First-principles data

Q: What does r2SCAN give for Y₃MgCu₈ (R3m, no. 160)?
A: The mean Bader basin volume (Y) is 15.6 Å³, the mean Bader basin volume (Mg) is 6.7 Å³ and the mean Bader basin volume (Cu) is 17.5 Å³.